Within r²SCAN, InGaSiF6 (space group P3m1, No. 156) is found to have a constant-volume specific heat capacity at 298 K of 0.558 J/g·K.
YInS3 (space group P21/m, No. 11) was studied in r2SCAN+rVV10, where its constant-volume specific heat capacity at 298 K equals 0.382 J/g·K.
SrAlB3O7 (space group Cmme, No. 67) was studied in r²SCAN, where its constant-volume specific heat capacity at 298 K equals 0.640 J/g·K.
Within r²SCAN, ScGaO3 (space group C2/c, No. 15) is found to have a constant-volume specific heat capacity at 298 K of 0.569 J/g·K.
RbGa3(SeO3)2F6 (space group P63mc, No. 186) was studied in r²SCAN, where its constant-volume specific heat capacity at 298 K equals 0.534 J/g·K.
Within r²SCAN, orthorhombic lead pyroantimonate (space group Ima2, No. 46) is found to have a constant-volume specific heat capacity at 298 K of 0.284 J/g·K.
Cs3SbO3 (space group P213, No. 198) was studied in r2SCAN+rVV10, where its constant-volume specific heat capacity at 298 K equals 0.274 J/g·K.
Within r2SCAN+U, Mg2MnSbO6 (space group P1, No. 1) is found to have a constant-volume specific heat capacity at 298 K of 0.571 J/g·K.
CuZn(SO4)2 (space group P21/c, No. 14) was studied in r²SCAN, where its constant-volume specific heat capacity at 298 K equals 0.609 J/g·K.
Na2PbI4 (space group Cmmm, No. 65) was studied in r2SCAN+rVV10, where its constant-volume specific heat capacity at 298 K equals 0.226 J/g·K.
PdB2O4 (space group I-42d, No. 122) was studied in r²SCAN, where its constant-volume specific heat capacity at 298 K equals 0.475 J/g·K.
Sr5Mn5O13 (space group P4/m, No. 83) was studied in r2SCAN+U, where its constant-volume specific heat capacity at 298 K equals 0.504 J/g·K.
AgCu2PSe4 (space group I-42m, No. 121) was studied in r²SCAN, where its constant-volume specific heat capacity at 298 K equals 0.323 J/g·K.
Within r²SCAN, ordered Mg0.875Cd0.0625Zn0.0625O (space group P4/mmm, No. 123) is found to have a constant-volume specific heat capacity at 298 K of 0.783 J/g·K.
Within r2SCAN+rVV10, SrLaAsTe (space group R3m, No. 160) is found to have a constant-volume specific heat capacity at 298 K of 0.226 J/g·K.
Within r²SCAN, RhAsSe (space group P213, No. 198) is found to have a constant-volume specific heat capacity at 298 K of 0.268 J/g·K.